{"compound": "Cr5Tl2Sn", "space_group": "F222, #22", "method": "PBE", "lattice parameter along the a axis [Å]": 5.341, "b-axis length [Å]": 14.72, "unit-cell edge length c [Å]": 15.06}
{"compound": "TaVCSn", "space_group": "Pmm2, #25", "system": "at 10 GPa", "method": "PBE", "lattice parameter along the a axis [Å]": 2.926, "b-axis length [Å]": 3.002, "unit-cell edge length c [Å]": 7.400, "theoretical density [g/cm^3]": 9.265, "⟨dNN⟩ [Å]": 2.150}